compound, system, functional, Hirshfeld charge of the rhodium atom [e], Hirshfeld fragment charge of Cp [e], sum of Hirshfeld atomic charges over the CO ligand [e], Hirshfeld charge of the coordinated thf [e], Hirshfeld spin population on the Rh atom, integrated spin density on the cyclopentadienyl moiety (Hirshfeld partitioning)
gaseous RhCp(CO)(thf)⁺, "doublet, cation of: carbonyl(cyclopentadienyl)(tetrahydrofuran)rhodium", ωB97X-D3(BJ), 0.38, 0.24, 0.07, 0.31, 0.63, 0.28